formula	theory	remark	segregation energy referenced to the identical defect in bulk RhAl (negative values favor segregation) [eV]
substitutional S–V_Rh pair diffusion along the Σ3 (111)[1-10] symmetric tilt grain boundary in CsCl-type RhAl	r2SCAN meta-GGA	not checked against measurements	-1.80